DFT results

r²SCAN+rVV10 gives monoclinic C₁₇H₁₄AgClN₂O₅ (P2₁/m, no. 11) an electron m* at 27° relative to the a axis of 0.39 m_e and an effective mass of electrons at an angle of 11° to [101] of 3.4 m_e.
DFT-r2SCAN gives ScVO2(SeO3)2 (P21/c) an electron effective mass along the b axis of 11 m_e and an effective mass of electrons at an angle of 9° to [101] of 19 m_e.
DFT-r2SCAN gives orthorhombic Na₂CaPbF₈ (Pmmm, no. 47) an electron m* (∥ a) of 0.93 m_e, an electron effective mass along the b axis of 1.2 m_e and an electron effective mass along [001] of 1.6 m_e.
DFT-r2SCAN gives rhombohedral CaBiO₃ (R3, no. 146) an electron effective mass in the ab plane of 0.69 m_e and an electron effective mass along [001] of 0.71 m_e.
DFT-r2SCAN predicts that Sc2SnSe4 (Cmcm) has an electron m* (∥ a) of 0.39 m_e, an electron effective mass along the b axis of 0.64 m_e and an electron effective mass along [001] of 2.1 m_e.
r²SCAN+rVV10 gives rhombohedral Ca₃SnBr₈ (R3̄m, no. 166) an electron effective mass in the ab plane of 0.60 m_e and an electron effective mass along [001] of 5.4 m_e.
r²SCAN+rVV10 gives monoclinic Tl₂(SeH)I (P2₁/m, no. 11) an electron m* at 6° relative to the a axis of 0.42 m_e and a m_e* perpendicular to that axis of 0.25 m_e.
DFT-r2SCAN gives orthorhombic zirconia (Pbca, no. 61) an electron effective mass along [001] of 0.59 m_e, an electron effective mass along the b axis of 1.1 m_e and an electron m* (∥ a) of 3.3 m_e.
r²SCAN+rVV10 gives monoclinic Bi₂GaS₄Cl (C2/m, no. 12) an electron effective mass along the b axis of 0.22 m_e, an electron m* at 13° relative to the a–b plane normal of 0.44 m_e and an electron m* at 13° relative to the a axis of 0.48 m_e.
r²SCAN+rVV10 gives monoclinic ZnInBrCl₂ (P2₁/m, no. 11) an electron effective mass along the b axis of 0.79 m_e, an effective mass of electrons at an angle of 6° to [101̄] of 1.1 m_e and a [101]-direction electron mass of 1.3 m_e.
DFT-r2SCAN gives trigonal CsGdCr₂O₈ (P3̄m1, no. 164) an electron effective mass in the ab plane of 1.7 m_e and an electron effective mass along [001] of 4.5 m_e.
r²SCAN+rVV10 predicts that monoclinic C₁₈H₁₃FO₂ (P2₁, no. 4) has an electron effective mass along a direction 11° from [001] of 13 m_e, an electron effective mass along the b axis of 16 m_e and an electron effective mass at 11° from the normal to the bc plane of 47 m_e.